HSE06@PBE run on Zn2SSe in P3m1, -1.2% biaxial strain in the (0001) plane finished: calculated Eg^dir = 2.562 eV
DFT (PBEsol) run on Ti2WHfSi4 in #6, (001)-plane biaxial strain: -1.5% finished: largest Hf–ligand distance in the first coordination shell = 2.783 Å, strain component in the direction normal to (001) = 1.543 %